Computed values

BaAu2SbAs (P21/m), (001) surface, ending in half a plane of Au over Sb by r2SCAN+rVV10 => outward shift δz of outer Au atoms with respect to mid-slab -0.68 Å
nickel pyrovanadate (P21/c), Vac_O×, 4e (0.32, 0.63, 0.65), O-rich environment by r2SCAN+U => ΔE_f 3.40 eV
HfSiO4 (I41/amd), F on O's site next to a vacancy of Hf by HSE (remark: v_Hf(-4) may not be converged) => E_b (energy cost of separating the pair) for Fermi energy at mid-gap 2.50 eV
La3SbO7(001) (Cmcm), La2O3-terminated, with 2 O beneath, from the bulk band edges by r²SCAN => valence band maximum below the vacuum level 4.29 eV